[r2SCAN] C₄CrNb₂Zr [R3m, no. 160]: ΔE_f = -0.58 eV/atom
[SCAN] copper niobium selenide [I4̄2m, no. 121] (remark: doubtful: it includes the strain energy of another functional's geometry): ΔE_f = -0.41 eV/atom
[PBEsol] Fe₂Mn₇ [P6̄2m, no. 189]: ΔE_f = 0.00 eV/atom
[r2SCAN] H4MnSb3NS6 [R3]: ΔE_f = -0.43 eV/atom
[PBEsol] Bi₂Mg₄P₂Pb [P4/mmm, no. 123]: ΔE_f = -0.16 eV/atom
[r2SCAN+rVV10] Si₅Sn₃ [Pmm2, no. 25] (remark: doubtful: it includes the strain energy of another functional's geometry): ΔE_f = 0.16 eV/atom
[WC] AlAs₅In₄ [Cm, no. 8] (remark: doubtful: it includes the strain energy of another functional's geometry): ΔE_f = -0.26 eV/atom
[PBEsol] AgInSn [R3m, no. 160] (remark: doubtful: it relaxed to a cell whose proportions differ from the given one's by over 8%): ΔE_f = 0.05 eV/atom
[HSE06] Ni₈W [I4/mmm, no. 139]: ΔE_f = 0.14 eV/atom
[r2SCAN] Au₂Cu₅Ni [Pmmm, no. 47]: ΔE_f = 0.03 eV/atom
[mBEEF] Al₂Rb₂SSe₃ [Pm, no. 6] (remark: doubtful: it includes the strain energy of another functional's geometry): ΔE_f = -1.36 eV/atom
[r2SCAN] SrSiOSe2 [P212121]: ΔE_f = -2.04 eV/atom